With r2SCAN meta-GGA, we obtain for L12 TiCo3 (Pm-3m) a mean Bader basin volume (Ti) of 8.8 Å³ and a mean Bader basin volume (Co) of 12.4 Å³.